Calculated properties

AgMg2InO4 [P-3m1], (10-10) surface; r2SCAN; ionization potential: 4.75 eV
FeNbO4 [I41md, No. 109], (1 0 0) slab; r2SCAN; ionization potential: 7.18 eV
Ga5Al(BO3)6 [P-3, No. 147], (10-14) slab; r2SCAN; ionization potential: 7.77 eV
TlAgMgCdSe4 [Pc, No. 7], (0 1 0) slab; r2SCAN; ionization potential: 6.00 eV
KScGeO4 [Pnma], (010) surface; r²SCAN+rVV10; ionization potential: 5.81 eV
Li3VO4 [Pmn21], (010) surface; r2SCAN; ionization potential: 6.54 eV
CdBe4Te5 [C2], (301) surface; r²SCAN+rVV10; ionization potential: 5.53 eV
cubic PbZrO3 [Pm-3m], (100) surface; r2SCAN; ionization potential: 5.48 eV